At the DFT (PBEsol) level, cubic perovskite SnTiO₃ (started as Pm-3m) shows a lowest optical phonon at the zone centre (negative if imaginary) of -187.4 cm⁻¹ and a birefringence (extraordinary less ordinary index) of 0.000. At the Stillinger-Weber (force field) level, monoclinic Hg₄Te₂SSe (#8) shows a lowest optical phonon at the zone centre (negative if imaginary) of 37.96 cm⁻¹. According to EAM (force field), trigonal TiTa₃Co₇Cu (#156) has a lowest optical phonon at the zone centre (negative if imaginary) of 54.63 cm⁻¹. According to SevenNet-0 (machine-learned potential), Ba5Bi2O2 (P4/mmm) has a lowest optical phonon at the zone centre (negative if imaginary) of 30.29 cm⁻¹. At the PET-OMat-S (machine-learned potential) level, tetragonal Pt₆PbAl (#123) shows a lowest optical phonon at the zone centre (negative if imaginary) of 51.88 cm⁻¹. At the PET-OMat-S (machine-learned potential) level, cubic ytterbium dodecaboride (#225) (on the lattice of PuB12) shows a lowest optical phonon at the zone centre (negative if imaginary) of 156.8 cm⁻¹. At the MACE-MPA-0 (machine-learned potential) level, TaWRhNi5 (Amm2) shows a lowest optical phonon at the zone centre (negative if imaginary) of 76.31 cm⁻¹. According to PET-OMat-S (machine-learned potential), TaTiAlMo5 (I4mm) has a lowest optical phonon at the zone centre (negative if imaginary) of 124.2 cm⁻¹. According to DFT (PBEsol), monoclinic Mg₄CdHgS₆ (#10) has a lowest optical phonon at the zone centre (negative if imaginary) of 53.04 cm⁻¹. According to r2SCAN meta-GGA, tetragonal yttrium tantalate (#115) (at 2.5 GPa) has a lowest optical phonon at the zone centre (negative if imaginary) of -172.7 cm⁻¹. At the MACE-MPA-0 (machine-learned potential) level, monoclinic ZrNiSi₃ (#10) shows a lowest optical phonon at the zone centre (negative if imaginary) of 38.94 cm⁻¹. At the MACE-MPA-0 (machine-learned potential) level, hexagonal Zr₆IrSb₂ (#189) shows a lowest optical phonon at the zone centre (negative if imaginary) of 71.94 cm⁻¹. According to PET-MAD-S 1.6 (machine-learned potential), tetragonal Ru₄AgGa₅ (#123) has a lowest optical phonon at the zone centre (negative if imaginary) of 49.97 cm⁻¹. According to SevenNet-l3i5 (machine-learned potential), rhombohedral KZnN₃O₆ (#146) has a lowest optical phonon at the zone centre (negative if imaginary) of 68.26 cm⁻¹. According to HSE06 hybrid DFT, orthorhombic Ti₃Se (#63) has a lowest optical phonon at the zone centre (negative if imaginary) of 109.7 cm⁻¹. According to r2SCAN meta-GGA, trigonal NaCuBrI (#156) (on the lattice of AgCuBrI) has a lowest optical phonon at the zone centre (negative if imaginary) of 22.35 cm⁻¹. At the PET-MAD-S 1.6 (machine-learned potential) level, hexagonal ZrPo (#194) (+1% uniaxial strain along [1-100]) shows a lowest optical phonon at the zone centre (negative if imaginary) of 95.71 cm⁻¹. According to PET-MAD-S 1.6 (machine-learned potential), tetragonal Cd₄SSeTe₂ (#121) has a lowest optical phonon at the zone centre (negative if imaginary) of 40.52 cm⁻¹. According to PET-OMat-S (machine-learned potential), SrNiPb3 (I4mm) has a lowest optical phonon at the zone centre (negative if imaginary) of 44.50 cm⁻¹. At the DFT (PBEsol) level, orthorhombic Pt₅Cu₃ (#65) shows a lowest optical phonon at the zone centre (negative if imaginary) of 60.75 cm⁻¹. According to DFT (PBEsol), rhombohedral CsIrS₂ (#160) has a lowest optical phonon at the zone centre (negative if imaginary) of 67.58 cm⁻¹. According to MACE-MPA-0 (machine-learned potential), tetragonal La₃NiN₃ (#123) has a lowest optical phonon at the zone centre (negative if imaginary) of 72.37 cm⁻¹. At the PET-OMat-S (machine-learned potential) level, TiMoCo3Pt3 (P-4m2) shows a lowest optical phonon at the zone centre (negative if imaginary) of 86.28 cm⁻¹. At the MACE-MPA-0 (machine-learned potential) level, MoSi4C5 (R3m) shows a lowest optical phonon at the zone centre (negative if imaginary) of 100.8 cm⁻¹. According to MACE-MPA-0 (machine-learned potential), orthorhombic Cu₅CoPd₃Pt (#25) has a lowest optical phonon at the zone centre (negative if imaginary) of 48.71 cm⁻¹. According to MACE-MPA-0 (machine-learned potential), monoclinic NbPt (#10) has a lowest optical phonon at the zone centre (negative if imaginary) of 76.15 cm⁻¹. According to HSE06 hybrid DFT, tetragonal Ti₃HfCN₃ (#123) has a lowest optical phonon at the zone centre (negative if imaginary) of 206.2 cm⁻¹. According to DFT (PBEsol), orthorhombic MnFeGa (#62) has a lowest optical phonon at the zone centre (negative if imaginary) of 80.59 cm⁻¹. According to SevenNet-l3i5 (machine-learned potential), tetragonal PdNiSi₂ (#99) (remark: doubtful: it relaxed to a cell whose proportions differ from the given one's by over 8%) has a lowest optical phonon at the zone centre (negative if imaginary) of 150.1 cm⁻¹. At the r²SCAN+D3(BJ) level, triclinic C₅H₅NSe₃ (#2) shows a lowest optical phonon at the zone centre (negative if imaginary) of 24.56 cm⁻¹. According to PET-MAD-S 1.6 (machine-learned potential), monoclinic In₅AlP₆ (#6) has a lowest optical phonon at the zone centre (negative if imaginary) of 50.44 cm⁻¹. At the DFT (PBEsol) level, monoclinic Ni₃Ag₆In₂ (#12) shows a lowest optical phonon at the zone centre (negative if imaginary) of 49.58 cm⁻¹.